## clean Mo(110), band of the antisymmetric C-H stretch of CH3 bonded to three Mo (one mode per cell) at the reacting site after the step Pt(MeCp)Me3 → Pt(MeCp)Me2* + Me*, 1.1 nm² cell
PBEsol results
remark: other bonds also changed, which the equation doesn't show; the product may have lower forms
average bond length for the stretching mode: 1.144 Å

## SiO2(101) (α-cristobalite, 4.9 single silanols/nm²), band of the O-H stretch of weakly hydrogen-bonded OH bonded to Si (the 3rd highest in wavenumber of 3 such; one mode per cell) at the reacting site after the step O-H* + HfCp2Cl2 → O-Hf(C5H5)2Cl* + HCl, 1.6 nm² cell
rev-vdW-DF2 results
remark: the product may have lower forms
average bond length for the stretching mode: 0.979 Å

## amorphous InGaZnO4 with 6.9 OH per nm², band of the symmetric Si-H stretch of SiH2 bonded to two O (one mode per cell) at the reacting site after the step O-SiH2(NEt2)* + H2O → O-SiH2(OH)* + HNEt2 (earlier: SiH2(NEt2)2 binds at O-H and loses NEt2 as HNEt2), 1.2 nm² cell
PBEsol results
remark: one small patch, and a learned potential made the glass; the product may have lower forms
average bond length for the stretching mode: 1.510 Å

## bare Ru(0001), band of the W-C stretch of C bonded to O and W (2 modes per cell) at the reacting site after the step W(CO)6 → W(CO)5* + CO*, 1.0 nm² cell
r²SCAN+rVV10 results
remark: the product may have lower forms
average bond length for the stretching mode: 2.050 Å
Cartesian interatomic force constant along the bond: 7.5 eV/Å²
portion of the band attributable to the stated motion: 41 %

## hydroxylated α-Al2O3(0001), with 15.3 bridging OH per nm², band of the O-H stretch of hydrogen-bonded OH bonded to two Al (one mode per cell) at the reacting site after the step O-H* + RuCp2 → O-Ru(C5H5)* + CpH, 1.4 nm² cell
r²SCAN+rVV10 results
remark: the product may have lower forms
average bond length for the stretching mode: 0.962 Å
Cartesian interatomic force constant along the bond: 47.5 eV/Å²
HB length (H...O): 1.95 Å

## Si(111) slab bearing a single chemisorbed OH on every top-layer atom, band of the O-H stretch of OH bonded to Si (one mode per cell) at the reacting site after the step O-H* + MoO2Cl2 → O-MoO2Cl* + HCl, 1.2 nm² cell
PBEsol results
remark: an idealized termination; the product may have lower forms
average bond length for the stretching mode: 0.977 Å

## Ge(110) slab with H atoms on the remaining surface sites, band of the Ge-H stretch of GeH bonded to three Ge (one mode per cell) beside the reacting site before the step SiH2Cl2(g) → SiHCl2* + H* (at two bonded surface atoms (bare Ge and bare Ge)), 1.4 nm² cell
rev-vdW-DF2 results
average bond length for the stretching mode: 1.566 Å